Simulation summary

Q: What does transition-state theory on PBEsol with r2SCAN+rVV10's prefactor give for a single Ru adatom on Cu(110) under 1.5% of biaxial tension (remark: not checked against measurements; the adatom is metastable, as it's lower once it enters or rearranges the surface)?
A: The rate constant k_hop(25 °C) per path, second easiest direction is 4.9e-23 s⁻¹, the rate constant k_hop(100 °C) per path, second easiest direction is 5.1e-16 s⁻¹, the rate constant k_hop(250 °C) per path, second easiest direction is 5e-08 s⁻¹ and the rate constant k_hop(400 °C) per path, second easiest direction is 0.0014 s⁻¹.